When C6H10INPbS2 [P-1, triclinic] is calculated with rVV10 (remark: doubtful), the average electron effective mass is 2.34 m_0. We ran GGA-PBEsol on Cu2ZnGeS4 [Ama2, orthorhombic] and found that its average electron effective mass is 0.11 m_0. When In4Ga3AlP8 [P-4m2] is calculated with r2SCAN+rVV10, the average electron effective mass is 0.13 m_0. We ran r2SCAN+D3(BJ)-ATM+SOC on C6Br6 [P21/c, monoclinic] (+0.75% biaxial strain parallel to (100)) and found that its average electron effective mass is 0.66 m_0.